r2SCAN+rVV10 with HSE06 band edges gives a P63/mmc MoS2 (0001)/P-3m1 CaI2 (0001) heterostructure a hole barrier from the film into the substrate of 1.02 eV and an electron barrier from the substrate into the film of -1.82 eV.